Calculated properties

At the B3LYP level, CuAlTe2 (I-42d) (-3% biaxial strain in the (001) plane) shows a calculated band gap of 2.6 eV. In experiments on unstrained CuAlTe2 (I-42d), the band gap is 2.06 eV.
At the OFR2 level, TiWS2Se2 (P-3m1) (+1% biaxial strain in the (0001) plane, other dimensions held) shows a density of states within about 0.4 eV of the Fermi level of 0.271 states/eV per atom.
At the r²SCAN level, C1 Mo10 Si6 (P-31m, no. 162) shows a volume of 14 Å³/atom.
According to PET-OMat-S (machine-learned potential), Co1 Ni1 Si2 (P21, no. 4) ((010) plane strained biaxially by +3.6%, remaining dimensions unchanged) has an energy relative to the unstrained cell of 35.38 meV/atom and a mean in-plane stress, positive in tension of 12.87 GPa.